First-principles data

GaAlPt5 (P4/mmm) was studied in DFT (PBEsol), where its stiffness matrix element C33 equals 252.4 GPa, its stiffness matrix element C44 equals 104.1 GPa, its Poisson's ratio (Voigt–Reuss–Hill average) equals 0.330, its aggregate compressional wave velocity VP equals 4.409 km/s, its aggregate shear-wave velocity VS equals 2.221 km/s and its Debye temperature (elastic) equals 298.0 K.